Calculated properties

* diffusion of the O vacancy along the (001) twin boundary in monoclinic HfO2, defect charge +2: r2SCAN (remark: not checked against measurements; no finite-size charge correction) migration barrier (along [100]) 1.32 eV, migration barrier (along [010]) 1.22 eV, migration barrier in the easiest direction minus the bulk's 0.42 eV
* alpha-germanium, point defect Na_i, q = +1: HSE06 (partly with r2SCAN force constants) + T-matrix (remark: not checked against measurements) resonant phonon-scattering frequency 3.8 THz